{"formula": "Cd1 Pt1", "sg": "P4/mmm", "xc": "linear response in PBEsol", "electron-phonon coupling parameter λel-ph": 0.15}
{"formula": "O2 Rb1 Tl1", "sg": "R-3m", "xc": "hybrid DFT (HSE06)", "enthalpy of formation [eV atom⁻¹]": -0.9}
{"formula": "F6 Ge1 Rb2", "sg": "P-3m1", "case": "gap: own, wavelength: 589, thickness: 500", "xc": "DFT (r2SCAN)", "calculated optical absorption edge minus bandgap [eV]": 0.34, "calculated EP at the smallest direct gap [eV]": 0.00, "variation of the optical absorption onset with polarisation [eV]": 0.23, "absorption coefficient at 589 nm [per μm]": 0.00, "maximum theoretical power conversion efficiency (PCE) of a solar absorber layer 500 nm thick [%]": 0.0, "RI at 589 nm": 1.48, "lab value": "F6 Ge1 Rb2 (phase not stated): refractive index = 1.3898 (at 589 nm, least principal value)"}
{"formula": "In1 La3", "sg": "P63/mmc", "xc": "a sum over the Fermi surface (r2SCAN on LDA's structure, without spin-orbit coupling)", "product of bulk resistivity and mean free path along the least favourable axis [10⁻¹⁶ Ω m²]": 23.1, "spin polarization of the current (negative for minority spin) [%]": 0.0}